Calculations on Ta2Nb2As4Sb3P [Cm, monoclinic] with PBEsol yield a V/N of 19.0 Å³ per atom.